Simulation summary

1. NbMo [#38]: SevenNet-0 (machine-learned potential) (remark: without LO-TO splitting) top optical phonon 196 cm-1
2. PdSi2 [Fm-3m]: PET-OMAD-S (machine-learned potential) (remark: without LO-TO splitting) top optical phonon 259 cm-1